Computed values

Formula, Symmetry, Functional, Eb^BSE (lowest singlet exciton) [eV], Energy difference ΔE between the first non-dark singlet state and the lowest singlet state [meV], ΔEST [meV]
monoclinic HgHCO3, "C2/m, no. 12", the Bethe-Salpeter equation (on r2SCAN's bands), 1.121, 0.000, 664.6